{"formula": "Si₃As₄", "sg": "P-43m, #215", "case": "Hᵢ×, 28-atom simulation cell", "xc": "DFT-LDA", "theoretical E_LUMO − E_HOMO [eV]": 0.000}